Within PBEsol, AlB2-type zirconium boride (-0.8% uniaxial strain parallel to [1-100]) is found to have a wavenumber of the lowest-lying optical phonon at the Brillouin zone centre (negative if imaginary) of 459.4 cm-1.
BeCdSeTe (#25) was studied in LDA, where its wavenumber of the lowest-lying optical phonon at the Brillouin zone centre (negative if imaginary) equals 65.86 cm-1.
Within PBEsol, VRuPtAu (#47) is found to have a wavenumber of the lowest-lying optical phonon at the Brillouin zone centre (negative if imaginary) of 28.02 cm-1.
Within PET-OMat-S+D3(BJ) (machine-learned potential), Au2N2C2SO (#6) ((001)-plane biaxial strain: +3%, cell clamped out of plane) is found to have a wavenumber of the lowest-lying optical phonon at the Brillouin zone centre (negative if imaginary) of 59.66 cm-1.